r2SCAN meta-GGA predicts that a (110) slab of SrGaN [P4/nmm, #129] (slab thickness = 10.7 Å) has a specific surface energy of 0.51 J m⁻².